{"compound": "SnZnSe2", "system": "ultrathin sheet", "method": "DFT (LDA)", "remark": "doubtful", "ionization energy [eV]": 5.4}
{"compound": "trigonal CaZn2S2Se", "space_group": "No. 156", "method": "DFT-PBEsol", "volume [Å³ per atom]": 24}